Computed values

Compound; Symmetry; Case; Method; Remark; Result
rhombohedral AgAl6Co; R3m, rhombohedral; -; SevenNet-0 (machine-learned potential); without LO-TO splitting; highest-frequency Γ mode without LO–TO splitting 355 cm^-1
orthorhombic Fe7Ni; Cmmm, orthorhombic; +2.4% biaxial strain in the (001) plane; vdW-DF-C09; -; net spin moment 2.03 μB/atom
monoclinic PtTe4Ti; P2/m, monoclinic; -; LDA; -; density of states within about 0.2 eV of the Fermi energy 0.652 states/eV per atom
triclinic C5H4N2O3S2; P-1, triclinic; at 1.5 GPa; HSE06+D3(BJ); -; calculated bandgap energy 2.93 eV